Task: estimate the r²SCAN result for orthorhombic Sc₄InSbO (Cmcm).
Answer: quadrupole coupling size (Sb) 45.4 MHz, highest NQR line (Sb) 13.6 MHz, field gradient Vzz (O) 3.28 ×10²¹ V/m², field gradient's asymmetry (O) 0.01, quadrupole coupling size (O) 2.03 MHz and highest NQR line (O) 0.610 MHz

Q: What does r²SCAN give for trigonal KTl₃Mo₂O₈ (potassium thallium molybdenum oxide) (P3̄m1)?
A: The quadrupole coupling size (Mo) is 0.758 MHz and the highest NQR line (Mo) is 0.227 MHz.

Task: estimate the r²SCAN+rVV10 result for monoclinic RbScSnTe₃ (rubidium scandium tin telluride) (P2₁/m).
Answer: quadrupole coupling size (Sc) 3.59 MHz, highest NQR line (Sc) 0.738 MHz, field gradient Vzz (Sn) -8.34 ×10²¹ V/m² and field gradient's asymmetry (Sn) 0.41

Q: What does r²SCAN give for orthorhombic LaSbS₃ (Pnma)?
A: The quadrupole coupling size (Sb) is 325 MHz and the highest NQR line (Sb) is 97.2 MHz.